First-principles data

non-crystalline In–Ga–Zn oxide with [In]:[Ga]:[Zn] = 2:1:1, In atom (bonded to 5 O; 3.66 Å from the defect) at an O vacancy holding one H (charge -1; as H on metal; the missing O was bonded to 1 In and 2 Ga; nearest metals Ga at 1.8 Å, In at 2.1 Å, Ga at 2.7 Å, In at 3.2 Å and Zn at 3.3 Å); r2SCAN (remark: not checked against measurements; a learned potential made the glass; it may ionize in a larger cell; metals trap two of the electrons, and in HSE06 such forms are almost never as stable as charge +1; includes a lasting rearrangement of the glass; without the cell's charged background, about 0.2 eV higher per unit of positive charge; with the core hole its sign may differ); initial-state indium 1s core-electron binding energy minus its mean value in the film without defects: -0.02 eV; initial-state indium 1s core-electron binding energy minus that of the same atom without the defect: -0.24 eV
TiF2 surface species on an Al3Ti(110) slab with aluminum termination; r2SCAN+rVV10//rev-vdW-DF2 (remark: the same calculation in rev-vdW-DF2 missed its lab check); formation energy with Ti(s), HF(g) and H2(g) as reference states: -4.03 eV
amorphous InZnO_x (In/Zn = 1/2), O atom (neighbours Zn at 1.95 Å (which has 4 O), In at 2.02 Å (5 O), In at 2.04 Å (4 O); 2.39 Å from the defect) at an O vacancy (charge +2; the missing O was bonded to 3 In and 1 Zn; nearest metals In at 2.3 Å, Zn at 2.5 Å, In at 2.7 Å, In at 3.2 Å and In at 3.3 Å); HSE06 on r2SCAN geometries (remark: such values missed their lab check; a learned potential made the glass); ¹⁷O NMR quadrupolar coupling parameter C_Q: 5.77 MHz; electric-field-gradient (EFG) asymmetry η: 0.43
zinc-blende BP (space group F-43m), Y on B's site, neutral, Y relaxed off the site, 1e20 defects/cm³; r2SCAN + T-matrix and Boltzmann transport (remark: this method missed its lab check; may not be converged in the phonon mesh); kL (T = 200 K): 160 W/(m·K); kL (T = 400 K): 91.3 W/(m·K); kL (T = 600 K): 70.8 W/(m·K)
cubic rocksalt (B1) GaN doped with germanium on 18.8% of the cation sites, charge-balanced by vacancies on 6.25% of the cation sites, 0 GPa, Ga36Ge9N48 quasirandom supercell, single configuration; LDA (remark: not checked against measurements); lattice parameter a: 4.177 Å
otherwise pristine 2×1-reconstructed silicon (001) surface, band of the antisymmetric Si-H stretch of SiH2 bonded to two Si (one mode per cell) at the reacting site before the step SiH2* → Si* + H2(g) (bridging the two atoms of one dimer (Si and Si)), 2.4 nm² supercell; r2SCAN+rVV10; wave number (harmonic): 2227 cm⁻¹; band position with Morse anharmonic correction: 2149 cm⁻¹; harmonic frequency of the deuterated isotopologue (D replacing H): 1612 cm⁻¹
amorphous InZnO_x (In/Zn = 1/3), Zn atom (neighbours O at 1.94, 1.97, 1.99 and 2.09 Å; nearest metal Zn at 2.94 Å; 2.28 Å from the defect) at interstitial H (charge +1; as a hydroxyl; nearest metals Zn at 2.3 Å, Zn at 2.3 Å, Zn at 2.5 Å, Zn at 2.5 Å and In at 2.6 Å); r2SCAN (remark: such values missed their lab check; a learned potential made the glass); QCC C_Q for Zn-67: 19.7 MHz; electric-field-gradient (EFG) asymmetry η: 0.66
the aqueous cleavage of the Si-O bond of Si(OSiH3)F2-OSiH3 (a cluster model of SiO2) by HF2⁻, 3 further explicit waters, etchant at 1 mol/L, an alternative to the lowest path found, associative path; r2SCAN-D4/SMD//B3LYP-D4 (remark: this method missed its lab check); free energy of activation ΔG_act (25 °C, max. rise from reactants or any prior minimum): 23.2 kJ mol⁻¹
non-crystalline In–Ga–Zn oxide with [In]:[Ga]:[Zn] = 4:2:3, Zn atom (bonded to 5 O at 1.95 to 2.19 Å), melt-quench model no. 1, without defects; r2SCAN (remark: such values missed their lab check; a learned potential made the glass); QCC C_Q for Zn-67: -12.8 MHz; electric-field-gradient (EFG) asymmetry η: 0.64
aqueous cleavage of the Si-Sb bond of SiH2(OH)-SbH2 (a cluster model of antimony-doped silicon) by OH⁻, associative pathway, 3 additional explicit waters, etchant concentration 1 mol/L; DLPNO-CCSD(T)/CBS//B3LYP-D4 plus ωB97M-V/SMD solvation (remark: this method missed its lab check); free energy of activation ΔG_act (25 °C, max. rise from reactants or any prior minimum): 61.0 kJ mol⁻¹; log10(k_Eyring/s⁻¹) per bond at 25 °C with 1 mol/L etchant: 2.1
the reaction CH3NH2* → CH3NH* + H* on Si-terminated CoSi2(111); harmonic transition-state theory on r2SCAN+rVV10//rev-vdW-DF2 (remark: the same calculation in rev-vdW-DF2 missed its lab check on barriers); log₁₀ of the forward rate constant kf (s⁻¹) at 200 °C: 4.4; log₁₀ of the forward rate constant kf (s⁻¹) at 300 °C: 5.9; log₁₀ of the forward rate constant kf (s⁻¹) at 400 °C: 7.0; lg(k_rev/s⁻¹) at 300 °C, site-normalised, unit coverages: 2.4; log10 of the reaction probability per gas-surface collision at 300 °C: -0.1
polar Pca2₁ ZrO2 containing Bi on 6.25% of cation sites together with compensating O-site vacancies on 1.56% of O sites, fully relaxed, one Zr30Bi2O63 SQS, uniform switching through the tetragonal P4_2/nmc structure; r2SCAN (remark: not checked against measurements); ferroelectric switching barrier: 50.9 meV per formula unit; total energy change on polarization reversal with the dopant configuration frozen: 40.7 meV per formula unit; ferroelectric polarization Ps along c, half of the total reversal 2P_s: 44.8 μC/cm2
OH adsorbed on fluorinated rutile TiO2(110) with 5.2 terminal and 5.2 bridging F per nm², undissociated, 0.87 molecules/nm²; r2SCAN+rVV10 (remark: a self-trapped state could be lower; the gap nearly closes, so it's sensitive to the cell and method; the surface is metastable, as it has a lower form; a bond of the surface opens); net Bader charge of the adsorbate: -0.58 e; adsorption-induced change in vacuum level, ΔE_vac: -0.22 eV; adsorbate magnetic moment, Hirshfeld spin analysis, magnitude: 0.00 μ_B
second transition state in the aqueous oxidation of the Si-Si bond of SiF3-Si(SiH3)3 (a cluster model of silicon) by peracetic acid, 3 further explicit waters, etchant at 1 mol/L, multistep oxidation; at this point: Si-O forms, Si-Si breaks, O-O breaks and H transfer; ωB97M-V/SMD//B3LYP-D4; Si–Si(leaving group) Wiberg bond index: 0.67; partial charge on the central Si from IAO population analysis: 1.75 e; leaving Si atom charge (IAO): -0.21 e
EtI adsorbed on α-cristobalite SiO2(101) with 4.9 single silanols per nm², undissociated, 0.61 molecules/nm²; r2SCAN+rVV10; surface preparation energy (distortion to the adsorption geometry): 0.07 eV; adsorbate strain energy (distortion/interaction analysis): 0.00 eV; E_int between the deformed adsorbate and surface: -0.58 eV; change in nonlocal dispersion energy on adsorption: -0.25 eV
reaction Rh(acac)(cod)* + O* → Rh(acac)* + cyclo[CH(O)CH2CH2CHCHCH2CH2CH]* on Rh(111), acac: acetylacetonate, cod: 1,5-cyclooctadiene; harmonic transition-state theory on rev-vdW-DF2 (remark: this method missed its lab check on barriers; the path may rise further; only an estimate, as no saddle converged); log10 of the forward rate coefficient in s⁻¹ per surface site at 200 °C, for unit coverages of the reactants: -12.0; log10 of the forward rate coefficient in s⁻¹ per surface site at 300 °C, for unit coverages of the reactants: -7.5; log10 of the forward rate coefficient in s⁻¹ per surface site at 400 °C, for unit coverages of the reactants: -4.3; lg(k_rev/s⁻¹) at 300 °C, site-normalised, unit coverages: 3.3
non-crystalline In–Ga–Zn oxide with [In]:[Ga]:[Zn] = 1:1:4, O atom (bonded to 4 Zn; 3.37 Å from the defect) at interstitial H (charge -1; as a hydroxyl; nearest metals Zn at 2.5 Å, Zn at 2.5 Å, Zn at 2.5 Å, Zn at 2.6 Å and Zn at 3.1 Å); r2SCAN (remark: not checked against measurements; a learned potential made the glass; metals trap two of the electrons, and in HSE06 such forms are almost never as stable as charge +1; without the cell's charged background, about 0.2 eV higher per unit of positive charge; with the core hole its sign may differ); initial-state oxygen 1s core-electron binding energy minus its mean value in the film without defects: -0.43 eV; initial-state oxygen 1s core-electron binding energy minus that of the same atom without the defect: 0.03 eV
ruthenium interstitial in amorphous Hf2Si2O5N2, +1 charge state, average over supercells; r2SCAN+rVV10 on r2SCAN geometries (remark: not checked against measurements; a learned potential made the glass; an electronic state is unsure; a lower path may be missing); barrier to diffuse 10 Å from its lowest-energy site: 2.58 eV
sodium-substituted zincblende Zn0.67Mg0.33O with a cation-site dopant fraction of 4.17% balanced by vacancies at 2.08% of the oxygen positions, 0 GPa, Zn30Mg16Na2O47 quasirandom supercell, single configuration; r2SCAN+rVV10; mean net Bader charge of Zn: 1.25 e; mean net Bader charge of Mg: 1.73 e; mean net Bader charge of Na: 0.85 e; mean net Bader charge of O: -1.43 e
low-density non-crystalline InGaZnO4 (mass density 5.24 g/cm³), O atom (neighbours Zn at 1.95 Å (which has 4 O), Zn at 1.96 Å (3 O), Zn at 2.05 Å (3 O), In at 2.13 Å (5 O); 3.35 Å from the defect) at an O vacancy (charge 0; the missing O was bonded to 1 In and 2 Zn; nearest metals Zn at 1.6 Å, In at 1.8 Å, Zn at 2.1 Å, Zn at 3.8 Å and In at 4.0 Å); HSE06 ΔSCF on r2SCAN geometries (remark: not checked against measurements; a learned potential made the glass); O 1s binding energy relative to the average for oxygen in the defect-free film: 0.12 eV
h-BN, O-for-N substitution, at the measured lattice, charge 0, spin 1/2, about Cs symmetry, nucleus: N with 3 B at 1.44 Å, 3.16 Å from the atom with the most spin; HSE06; PAW-sphere p spin population of the atom: 0.016 electrons
O vacancy decorated with 2 H atoms close to the a-Al2O3/bixbyite-In2O3(001) interface, depth in a-Al2O3 = 1.9 Å, relative to interface 1; TASK (remark: one site in one model; the passivant doesn't stay bonded at the defect; includes a wider rearrangement of the stack; the same calculation in HSE06 missed its lab check); charge-transition level (+4/+2) above the valence band edge of bixbyite In2O3: 2.03 eV
gaseous silanol (SiH3(OH)), Si atom (bonded to 3 H and O), free molecule; r2SCAN ΔSCF on r2SCAN+rVV10 geometries; Si 2p3/2 binding energy (referenced to the vacuum level, calibrated to one measured line): 107.64 eV; Si 2p3/2 CLS relative to Si coordinated to 4 H in an isolated SiH4 molecule: 0.54 eV; Si 2p3/2 binding-energy shift excluding final-state relaxation, relative to Si coordinated to 4 H in gaseous SiH4: 0.41 eV; Si 2p3/2 core-level shift minus its initial-state part, relative to Si bonded to 4 H in gas-phase SiH4: 0.13 eV
monoclinic HfO2 (space group P21/c), C on O's site next to Y on Hf's site, charge 0, at a 3-fold site of O, C1 symmetry, atom: the defect's C, with 1 O, 2 Hf and 1 Y as neighbours; r2SCAN; highest single-atom vibrational wavenumber with all other atoms frozen: 795 cm⁻¹; second-highest vibrational wavenumber from the single-atom partial Hessian (all other atoms frozen): 568 cm⁻¹; lowest principal Einstein frequency of the atom with the rest of the lattice held fixed: 371 cm⁻¹